Computed values

At the DFT (r2SCAN) level, ThPt2Si2 [No. 139] ((100) plane strained biaxially by -3.6%) shows a length of lattice vector c of 9.549 Å, a ρ of 13.01 g/cc, a mean nearest-neighbor separation of 2.515 Å, a minimum distance from Th to its nearest neighbors of 3.102 Å, a maximum first-shell Th–neighbour separation r_max of 3.298 Å and a lattice strain Δd/d0 of the (100) planes of 3.793 %.
According to DFT (PBE), Ni3S2 [R32] (+1.2% biaxial strain in the (11-20) plane) has a length of lattice vector c of 7.217 Å, a ρ of 5.834 g/cc, a mean nearest-neighbor separation of 2.253 Å, a minimum distance from Ni to its nearest neighbors of 2.251 Å, a maximum first-shell Ni–neighbour separation r_max of 2.563 Å and a lattice strain Δd/d0 of the (11-20) planes of -1.056 %. Experimentally, unstrained Ni3S2 (R32) has a density of 5.87 g/cm³. Experimentally, unstrained Ni3S2 (heazlewoodite, R32) has a = 5.73, c = 7.125 Å.
At the DFT (PBE) level, BaFe2HfO6 [No. 146] ((10-10) plane strained biaxially by -1%) shows a length of lattice vector c of 14.41 Å, a ρ of 6.939 g/cc, a mean nearest-neighbor separation of 2.030 Å, a minimum distance from O to its nearest neighbors of 1.921 Å, a maximum first-shell O–neighbour separation r_max of 2.287 Å and a lattice strain Δd/d0 of the (10-10) planes of 0.717 %.
According to DFT (PBEsol), Li2MnFeO4 [P2] (+1.5% uniaxial strain along [010]) (remark: doubtful) has a length of lattice vector c of 4.065 Å and a maximum first-shell Fe–neighbour separation r_max of 2.133 Å.
According to DFT (LDA), ScBiFe2O6 [No. 146] ((0001) plane strained biaxially by -4.5%) (remark: doubtful: the run may have ended in a false, metastable or unconverged electronic or spin state) has a length of lattice vector c of 14.16 Å, a ρ of 7.512 g/cc, a mean nearest-neighbor separation of 1.939 Å, a minimum distance from Bi to its nearest neighbors of 2.286 Å, a maximum first-shell Bi–neighbour separation r_max of 2.390 Å and a lattice strain Δd/d0 of the (0001) planes of 5.781 %.
At the DFT (PBEsol) level, Sr2ZrRuO6 [No. 87] (+3.6% [100] uniaxial strain) shows a length of lattice vector c of 8.030 Å, a ρ of 5.928 g/cc, a mean nearest-neighbor separation of 2.111 Å, a minimum distance from Ru to its nearest neighbors of 1.964 Å, a maximum first-shell Ru–neighbour separation r_max of 1.989 Å and an average transverse strain of -1.011 %.
According to PBE+D3(BJ), ScBi2SbTe6 [No. 160] ((0001) plane strained biaxially by +1.2%) has a length of lattice vector c of 59.90 Å, a ρ of 6.949 g/cc, a mean nearest-neighbor separation of 3.020 Å, a minimum distance from Sb to its nearest neighbors of 2.995 Å, a maximum first-shell Sb–neighbour separation r_max of 3.188 Å and a lattice strain Δd/d0 of the (0001) planes of -1.162 %.
According to DFT (PBEsol), RhCuAl4 [I422] (-2% uniaxial strain along [001]) has a length of lattice vector c of 4.891 Å.